Q: What does r2SCAN meta-GGA give for La₂Ag₄AlCdIn₂ (P4mm)?
A: The formation energy is -0.3 eV/atom.

Task: estimate the MACE-MPA-0 (machine-learned potential) result for Ag₈In₂Ga (C2/m).
Answer: formation energy 0.0 eV/atom

Task: estimate the HSE06 hybrid DFT result for AgCu₉ (Pmmm) (remark: doubtful: it includes the strain energy of another functional's geometry).
Answer: formation energy 0.0 eV/atom

Q: What does DFT (PBEsol) give for Zr₄Nb₂Fe₃Zn₃ (C2/m)?
A: The formation energy is -0.2 eV/atom.

Task: estimate the mBEEF result for RuPdO₄ (Cmmm) (remark: doubtful: it includes the strain energy of another functional's geometry).
Answer: formation energy -0.9 eV/atom

Q: What does r2SCAN+rVV10 give for V₃Ir (Fm3̄m)?
A: The formation energy is -0.5 eV/atom.

Task: estimate the r2SCAN meta-GGA result for Ag₂AlBSe₄ (I4̄) (remark: doubtful: it includes the strain energy of another functional's geometry).
Answer: formation energy -0.4 eV/atom

Q: What does SevenNet-0 (machine-learned potential) give for RbHgBr3 (C2/m)?
A: The formation energy is -1.1 eV/atom.

Q: What does HSE06 hybrid DFT give for Hf₃Pt₂NiAl₃ (P6̄2m)?
A: The formation energy is -1.0 eV/atom.

Task: estimate the DFT (PBEsol) result for MgInBi (Pnma).
Answer: formation energy -0.1 eV/atom

Task: estimate the PBEsol+D3(BJ) result for Ba₂Na₂SeSF₂ (Imma) (remark: doubtful: it includes the strain energy of another functional's geometry).
Answer: formation energy -2.4 eV/atom

Task: estimate the optPBE-vdW result for a sheet of CrMnSe4 (P2/m) (1 layer).
Answer: formation energy -0.4 eV/atom

Q: What does r2SCAN meta-GGA give for SrGeV2O8 (C2/m)?
A: The formation energy is -2.6 eV/atom.

Task: estimate the HSE06 hybrid DFT result for Fe₇PtNi₆ (P4/mmm) (remark: doubtful: it relaxed to a cell whose proportions differ from the given one's by over 8%).
Answer: formation energy -0.2 eV/atom

Task: estimate the DFT-LDA result for HfZrSSe3 (Cm) (remark: doubtful: it includes the strain energy of another functional's geometry).
Answer: formation energy -1.4 eV/atom

Task: estimate the PET-OMat-S (machine-learned potential) result for ordered MgAs₀.₅P₃.₅ (P1).
Answer: formation energy -0.3 eV/atom